First-principles data

formula, method, remark, "maximum energy along the proposed reaction path, relative to the adsorbed reactant [eV]"
dissociation of adsorbed SiH2F into adsorbed SiHF and an adsorbed H atom on Si-terminated IrSi(011) (axes b < a < c), r2SCAN+rVV10//rev-vdW-DF2, "the same calculation in rev-vdW-DF2 missed its lab check; no saddle, as the path falls straight to the products", 0.31